According to Boltzmann equation in r2SCAN+U, Mg15Ni14O32 in R32 (temperature: 900) has a mean relative phonon linewidth at 900 K (BTE, r2SCAN+U) of 5.14 % and a wave-like tunneling fraction of the lattice thermal conductivity at 900 K from the Boltzmann transport equation with r2SCAN+U of 36.72 %.